Calculated properties

Within MACE-MPA-0 (machine-learned potential), La2LiCuSi2 (P-6m2) (remark: without LO-TO splitting) is found to have a maximum zone-center phonon frequency (no LO-TO splitting) of 398 cm-1.